Calculated properties

HSE06 predicts that Na_Mo in MAX-phase Mo2GaC (1 of 16 replaced) has an energy of substitution of 1.33 eV. PBEsol predicts that Bi substituting for Sn in Hf3C2Sn (P63/mmc) (1 in 6) has an energy of substitution of 0.74 eV. PET-OMat-S (machine-learned potential) gives Y_Sc in LaScAl2 (No. 225) (1 of 8 replaced) an energy of substitution of -0.02 eV. r2SCAN predicts that Si_B (site 2 of 2) in GaBP2 (No. 156) (1 of 8 replaced) has an energy of substitution of 0.43 eV. r2SCAN gives Pt substituting for Rh (14-fold site) in Mg5Rh4Bi (P4/mmm) (1 in 16) an energy of substitution of -1.03 eV. AM05 gives Fe_Cr in HfCrAs (No. 157) (1 of 9 replaced) (remark: doubtful: it includes the strain energy of another functional's geometry) an energy of substitution of -0.38 eV. HSE06 predicts that Ag substituting for W in MnP-type WP (Pnma) (1 in 16) has an energy of substitution of 2.40 eV. r2SCAN gives Te_P in In5P2As3 (No. 5) (1 of 6 replaced) an energy of substitution of 0.75 eV. r2SCAN predicts that Ti substituting for Co in MnCo2Ge (Fm-3m) (1 in 16) (remark: doubtful: it includes the strain energy of another functional's geometry) has an energy of substitution of 0.73 eV. PET-OMAD-S (machine-learned potential) gives Sc_La in perovskite LaTiO3 (No. 62) (1 of 8 replaced) an energy of substitution of -0.79 eV. BEEF-vdW gives Al substituting for Co in CoPt3 (Pm-3m) (1 in 8) (remark: doubtful: it includes the strain energy of another functional's geometry) an energy of substitution of -2.29 eV. PET-OMat-S (machine-learned potential) predicts that As_Si in Ca4Al3Si (No. 25) (1 of 4 replaced) has an energy of substitution of -1.18 eV. r2SCAN+rVV10 predicts that Ir_Rh in RhTaO4 (No. 13) (1 of 4 replaced) has an energy of substitution of 0.80 eV. PBEsol predicts that Sn substituting for Sb (site 1 of 2) in In2AsSb (P1) (1 in 8) has an energy of substitution of 0.79 eV. r2SCAN+SOC gives In_Zn in Mg3Pt4Zn (No. 12) (1 of 4 replaced) an energy of substitution of 0.11 eV. WC gives Sr_Ba (6-fold site) in Ba3MoO6 (No. 12) (1 of 12 replaced) (remark: doubtful: it includes the strain energy of another functional's geometry) an energy of substitution of -0.75 eV. r2SCAN+rVV10 gives Cd_Ga (site 1 of 4) in Ga6P5Sb (No. 8) (1 of 18 replaced) an energy of substitution of 1.20 eV. vdW-DF3-opt1 predicts that Na substituting for Ca in CaNiO3 (R-3c) (1 in 8) (remark: doubtful: it includes the strain energy of another functional's geometry) has an energy of substitution of 4.81 eV. r2SCAN predicts that Si substituting for Sb in InSbTe2 (P4/mmm) (1 in 8) (remark: doubtful) has an energy of substitution of 0.87 eV. PBEsol predicts that Cr substituting for Fe in Li2FeSiO4 (Pmn21) (1 in 4) has an energy of substitution of -0.22 eV. r2SCAN gives Zn substituting for In in MgRh3In2 (P-3m1) (1 in 12) an energy of substitution of 0.49 eV. OFR2 gives Ni_Si (next to 6 Hf and 2 Si) in HfSi2 (No. 15) (1 of 20 replaced) (remark: doubtful: it includes the strain energy of another functional's geometry) an energy of substitution of -0.25 eV. LDA gives Cd substituting for In in InAl3P4 (R3m) (1 in 4) (remark: doubtful: it includes the strain energy of another functional's geometry) an energy of substitution of 0.91 eV. PBEsol predicts that F substituting for O (2-fold site) in PdHgRh2O6 (Cmmm) (1 in 18) has an energy of substitution of -1.17 eV.